Calculated properties

| Formula | Space group | Method | Result |
|---|---|---|---|
| AgSeF5 | Pnma | r2SCAN+rVV10 shifted to the HSE06 gap | refractive index for 589 nm light polarised parallel to the a-axis 1.67; index of refraction for b-polarized light (589 nm) 1.74; refractive index along the c axis at 589 nm 1.67 |
| Na2CdThS4 | P2/m | r2SCAN shifted to the HSE06 gap | RI at 589 nm (close to the ab-plane normal) 2.32; n (λ = 589 nm, E at 4° to a) 2.45; index of refraction for b-polarized light (589 nm) 2.48 |
| BaCaCoO4 | P21/m | r2SCAN+U shifted to the HSE06 gap | refractive index at 589 nm nearly normal to the ac plane 2.00; refractive index at 589 nm at 25° to the c axis 2.06; n (λ = 589 nm, E at 43° to a) 2.11 |
| RbZnO | Immm | r2SCAN+rVV10 shifted to the HSE06 gap | refractive index for 589 nm light polarised parallel to the a-axis 2.06; index of refraction for b-polarized light (589 nm) 1.88; refractive index along the c axis at 589 nm 1.90 |
| CsK2UF8 | I4/mmm | r2SCAN+U shifted to the HSE06 gap | refractive index perpendicular to the c axis at 589 nm 1.52; refractive index along the c axis at 589 nm 1.53 |
| K2NaPaBr8 | P2/m | r2SCAN+rVV10 shifted to the HSE06 gap | n(589 nm, E ⊥ ab) 1.81; refractive index for 589 nm light polarised parallel to the a-axis 1.83; index of refraction for b-polarized light (589 nm) 1.88 |
| Sr2CdI6 | P-31m | r2SCAN+rVV10 shifted to the HSE06 gap | refractive index perpendicular to the c axis at 589 nm 2.06; refractive index along the c axis at 589 nm 2.02 |
| LaTaN3 | C2/m | r2SCAN shifted to the HSE06 gap | index of refraction for b-polarized light (589 nm) 2.86; RI at 589 nm (close to the ab-plane normal) 2.91; n (λ = 589 nm, E at 3° to a) 3.34 |